DFT results

* YTaIr2Sb2 in Pmn2_1: r2SCAN meta-GGA m*h,a 0.33 m_0, mh* along c 0.73 m_0
* Y2NbRu3 in Cmmm: r2SCAN meta-GGA real dielectric function ε1(633 nm) 3.8, ε″(633 nm) 22
* SnB5O7F3 in Cmc2_1: r2SCAN meta-GGA incompressibility 41 GPa
* Cu2MgO4 in I4_1/amd: r2SCAN meta-GGA energy above the ground-state hull 46 meV/atom, crystal binding energy relative to isolated atoms 4.23 eV/atom, ρ 4.55 g/cm3
* rock-salt aluminum nitride: r2SCAN meta-GGA avg. Bader vol. (Al) 3.2 Å3, avg. Bader vol. (N) 13.2 Å3
* MnTaWO6 in P4_2nm: r²SCAN+U m* of holes parallel to the (001) plane 1.6 m_0
* Pd4Pt5Ag2 in C2/m: r2SCAN meta-GGA interband imaginary permittivity ε″ at 0.5 eV 151, interband imaginary permittivity ε″ at 0.75 eV 93, interband imaginary permittivity ε″ at 1 eV 62, interband imaginary permittivity ε″ at 1.25 eV 43, interband imaginary permittivity ε″ at 1.5 eV 30, interband imaginary permittivity ε″ at 2 eV 20
* ScHf3Ni12 in P4/mmm: r2SCAN meta-GGA Fermi-level density of states 0.23 per eV per atom